Simulation summary

| crystal | space group | theory | formation energy referenced to the Cm phases of K2Pt4Se3S3 and Na2Pt4Se3S3 [meV atom⁻¹] |
|---|---|---|---|
| KNaPt4Se3S3 | Cm | PBE | 4.609 |